First-principles data

Task: estimate the DFT-PBEsol result for the band of the antisymmetric C-H stretch of CH3 bonded to N (mixed with the antisymmetric C-H stretch of CH3 bonded to C; the higher in wavenumber of 2 such; 2 modes per cell) at the reacting site after the step N-H* + Mo(NtBu)2(NMe2)2 → N-Mo(NtBu)2(NMe2)* + HNMe2 on NH₂/NH-terminated β-Si₃N₄(0001) (6.0 NH₂ nm⁻², 6.0 NH nm⁻²) (1.5 nm² surface cell) (remark: not checked against measurements; the product may have lower forms).
Answer: out-of-plane IR intensity per cell 1.0 km/mol

Task: estimate the r2SCAN with half a core hole result for an O atom (neighbours Ga at 1.91 Å (which has 5 O), In at 2.03 Å (5 O), In at 2.15 Å (7 O), In at 2.51 Å (6 O)) in amorphous InGaZnO4 of low density (5.24 g/cm³) (defect-free, quenched sample 2, 1 eV broadening, energy scale calibrated to ZnO's measured peak) (remark: such values missed their lab check; a learned potential made the glass).
Answer: O K-edge XANES onset energy at σ = 0.25 Mb 531.31 eV, O K-edge XAS centroid (528–548 eV) 538.81 eV, energy of the 1st of 4 peaks in the oxygen K-edge X-ray absorption spectrum 534.3 eV, photon energy of O K-edge absorption peak 2 of 4 536.1 eV, O K-edge absorption peak energy (3rd of 4 peaks) 540.9 eV and energy of the 4th of 4 peaks in the oxygen K-edge X-ray absorption spectrum 544.2 eV

Task: estimate the PBE0-D3(BJ)/SMD//B3LYP-D4 with no outer waters result for the aqueous conversion of [Bi(C10H12N2O8)(H2O)2]⁻ (dodecahedral, singlet, ligand bound by 2 amine N and 4 carboxyl O) to [Bi(C10H12N2O8)(H2O)]⁻ (capped trigonal prismatic, singlet, ligand bound by 2 amine N and 4 carboxyl O) (balanced by liquid water; ligand, in any protonation state: ethylenediaminetetraacetate) (remark: not checked against measurements).
Answer: standard Gibbs energy change at 25 °C -8.8 kJ/mol

Task: estimate the DFT-r2SCAN result for P6_3mc AlN with a substitutional S_N concentration of 6.7×10²⁰ cm⁻³ (1.39% of N sites) (periodic array of neutral dopants, at the undoped r2SCAN lattice, site symmetry m) (remark: not checked against measurements).
Answer: direction-averaged linear strain of the lattice at zero stress 0.324 %, lattice strain parallel to c on releasing the cell constraint 0.445 %, strain ⊥ c expected on cell optimisation 0.264 %, linear lattice dilation per unit dopant density 4.86 Å3 and computed E_g(strained) − E_g(unstrained) for the dopant-induced lattice strain alone -0.079 eV